{"compound": "CdSbP", "space_group": "C2", "method": "DFT-PBEsol", "shear modulus (VRH average) [GPa]": 20.16, "Hill-averaged Young's modulus [GPa]": 51.81, "VRH Poisson's ratio": 0.285, "v_L (polycrystal) [km/s]": 3.431, "polycrystalline shear wave velocity [km/s]": 1.882}